Calculations on the triply charged cation [Cr(NH3)2(H2O)4]³⁺ in water (octahedral quartet, three unpaired electrons) with ωB97M-V/SMD//B3LYP-D4 with no outer waters yield an intrinsic atomic orbital charge on Cr of 1.58 e, a mean intrinsic atomic orbital charge per ammonia ligand of 0.29 e, a mean intrinsic atomic orbital charge per water ligand of 0.21 e, an intrinsic atomic orbital charge on the most positive H of 0.455 e and a spin population on Cr of 3.02.
With ωB97M-V/SMD//B3LYP-D4 with no outer waters, we obtain for the aqueous species Cr(NH3)(OH)(H2O)4²⁺ (octahedral quartet, three unpaired electrons) an intrinsic atomic orbital charge on Cr of 1.55 e, an intrinsic atomic orbital charge on the ammonia ligand of 0.27 e, an intrinsic atomic orbital charge on the hydroxide ligand of -0.55 e, a mean intrinsic atomic orbital charge per water ligand of 0.18 e, an intrinsic atomic orbital charge on the most positive H of 0.448 e and a spin population on Cr of 2.93.